{"compound": "(1 0 -1)-oriented CsC5 surface", "space_group": "C2/c", "method": "r2SCAN+rVV10", "E_surf [J m⁻²]": 0.26}
{"compound": "Ta2Ag2Al2C", "space_group": "R-3m", "method": "DFT (r2SCAN)", "mass density [g/cm^3]": 9.87, "cohesive energy (E_coh) [eV per atom]": 5.55, "density of states at the Fermi level [per eV per atom]": 0.169}
{"compound": "(0001)-oriented Zr2Ta2C3 surface", "space_group": "R-3m", "system": "sites: 2", "method": "RPA, on RPBE's structures", "RPA adsorption energy of CO [eV]": -2.21}
{"compound": "GeSb2O7", "space_group": "C2/c", "method": "DFT (r2SCAN)", "volume per atom [Å^3/atom]": 10.8}
{"compound": "(1 0 0)-oriented CsLuO2 surface", "space_group": "I-42d", "method": "DFT (r2SCAN)", "E_surf [J m⁻²]": 0.99}
{"compound": "La32BTe23", "space_group": "I-4", "method": "r2SCAN+rVV10", "volume per atom [Å^3/atom]": 31.2}
{"compound": "Na2PdPtCuAg", "space_group": "P21/m", "method": "DFT (r2SCAN)", "shear modulus of elasticity [GPa]": 34, "elastic modulus [GPa]": 90}
{"compound": "CuAg17Zn12Al6", "space_group": "Pm", "method": "DFT (PBEsol)", "volume per atom [Å^3/atom]": 15.3}